First-principles data

Mg2CuGaSe4 [I-4] / HSE06 / cell parameter a: 5.785 angstrom / lattice parameter c: 11.56 angstrom / density ρ: 4.274 g/cm³ / average nearest-neighbor distance: 2.465 angstrom / distance from magnesium to the closest atom in its first coordination shell: 2.562 angstrom / longest center-to-vertex distance in the Mg coordination polyhedron: 2.581 angstrom